Q: What does r²SCAN give for the Σ9(221)[11̄0] symmetric tilt GB in fcc Ag?
A: The closest Ag-Ag approach is 2.72 Å.